r2SCAN run on wurtz-kesterite SnCdAg₂S₄ finished: refractive index for light polarized along the b axis = 2.554, refractive index with the optical electric field parallel to the z axis = 2.558, na = 2.595